Computed values

r2SCAN+D4 predicts that C₁₀H₁₀F₆IN₂P [C2/m] ((100) plane strained biaxially by -1.5%, remaining dimensions unchanged) (remark: doubtful) has a hole mass (harmonic mean over directions) of 1.630 m_e.
PBEsol+D3 predicts that In₂S₃ [Cc] has a hole mass (harmonic mean over directions) of 1.034 m_e.
GLLB-SC gives Li8SnSiO8 [Amm2] (remark: doubtful) a hole mass (harmonic mean over directions) of 2.748 m_e.
PBEsol gives BaHgKSb [P4̄3m] a hole mass (harmonic mean over directions) of 0.310 m_e.